{"compound": "SnGe2SiO8", "space_group": "Pm", "method": "DFT-PBEsol", "volume per atom [Å^3/atom]": 9.7}
{"compound": "tungsten molybdenum silicide WMoSi4", "space_group": "C2/m", "system": "(100) facet, d_slab = 11.7 Å", "method": "DFT-PBEsol", "density of electronic states g(E) within roughly 0.2 eV on either side of the Fermi level [states/eV per atom]": 0.390}